DFT results

When an O atom (bonded to 2 In and 1 Ga; 2.72 Å from the defect) at an O vacancy holding one H (charge -1; as H on metal; the missing O was bonded to 2 Ga; nearest metals Ga at 1.4 Å, Ga at 1.7 Å, Ga at 2.6 Å, In at 2.9 Å and In at 3.5 Å) in a-In-Ga-O (cation ratio In:Ga = 1:2) is calculated with r²SCAN (remark: such values missed their lab check; a learned potential made the glass; metals trap two of the electrons, and in HSE06 such forms are almost never as stable as charge +1), the ¹⁷O quadrupole coupling constant (C_Q) is 5.26 MHz and the quadrupole asymmetry parameter η is 0.39.

When the recoil ejection of MoBr from the surface of initially bare Mo(110), then modified (added Br: 1.2 per nm²) (kick along the outward normal to the group MoBr as a whole with ligands that it shared with its neighbours, which has 10 Mo-Mo and 2 Br-Mo bonds to the surface and whose Mo lies 2.09 Å below the highest atom, 0.84 nm² cell at 0 K) is calculated with r²SCAN (remark: this method missed its lab check on differences between elements' cohesive energies), the energy required to fully detach neutral MoBr without re-optimisation of either fragment is 8.30 eV.

When Co on Si's site in Si2N2O in Cmc21 (charge -1, spin 2, about C1 symmetry) is calculated with DD-PBE0 on HSE06 geometries, the total spin-up minus spin-down population of the Co atoms is 3.14 electrons, the total spin-up minus spin-down population of the N atoms is 0.59 electrons, the total spin-up minus spin-down population of the O atoms is 0.19 electrons and the total spin-up minus spin-down population of the Si atoms is 0.08 electrons.

We ran r²SCAN on r²SCAN+rVV10 geometries on a C atom (in C4H12NSi; bonded to 3 H and C; one of 2 alike) of the adsorbed product of the step O-H* + SiH2(NEt2)2 → O-SiH2(NEt2)* + HNEt2 on hydroxylated anatase TiO2(001) at a terminal OH coverage of 4.7 nm⁻² (coverage = 0.78/nm2) (remark: the real surface's full reconstruction is left out; the product may have lower forms) and found that its Bader atomic charge q(C) in the electronic ground state is 0.04 e, its net Bader charge of the core-ionized carbon atom, core-hole charge included is -1.08 e and its extra electrons in the adsorbate's Bader volumes with the core hole relative to the ground state (overestimate of charge transfer) is 0.07.

We ran optB88-vdW//rev-vdW-DF2 on Al(CH3)3 adsorbed on Al-terminated RuAl(100) precovered with 1.9 dmbd per nm² (1.61 nm² cell, dmbd: 2,3-dimethylbutadiene) (remark: the same calculation in rev-vdW-DF2 missed its lab check on clean surfaces) and found that its adsorption energy E_ads (negative = bound) is -1.19 eV.

We ran HSE06 on r²SCAN+rVV10 geometries on Hf0.5Zr0.5O2, polar orthorhombic phase (Pca21) (on a (101) polar-phase template at -2% epitaxial strain, in its own energetically favored orientation, one Hf16Zr16O64 quasirandom configuration) (remark: not checked against measurements) and found that its energy difference from the polar Pca2_1 film, E − E_film(Pca2_1) is 0.0 meV per formula unit.

We ran r²SCAN on a Zn atom (bonded to 5 O; to 4 O without the defect; 2.52 Å from the defect) at interstitial H (charge -1; as a hydroxyl; nearest metals Zn at 2.5 Å, Zn at 2.6 Å, Zn at 2.7 Å, Zn at 2.7 Å and Zn at 2.8 Å) in a-In-Zn-O (cation ratio In:Zn = 1:3) (remark: such values missed their lab check; a learned potential made the glass; it may ionize in a larger cell; metals trap two of the electrons, and in HSE06 such forms are almost never as stable as charge +1; includes a lasting rearrangement of the glass) and found that its QCC C_Q for Zn-67 is 25.4 MHz and its quadrupole asymmetry parameter η is 0.82.

We ran harmonic transition-state theory on optB88-vdW//rev-vdW-DF2 on SiClI* → SiCl* + I* on Si-terminated HfSi(210) (b < c < a) (remark: the same calculation in rev-vdW-DF2 missed its lab check on barriers) and found that its log10 of the rate constant of the forward reaction in s⁻¹ at 200 °C is 11.6, its log10 of the rate constant of the forward reaction in s⁻¹ at 300 °C is 11.8, its log10 of the rate constant of the forward reaction in s⁻¹ at 400 °C is 11.9 and its log10 of the reverse reaction rate per site in s⁻¹ at unit coverages and 300 °C is 10.4.